First-principles data

Calculations on Sb substituting for Bi in LiBaBi (P6_3/mmc, #194) (1 in every 8 substituted) with HISS yield a calculated maximum gap around the Fermi energy of 1.323 eV and a calculated ε(lowest unoccupied) − ε(highest occupied) of 1.323 eV.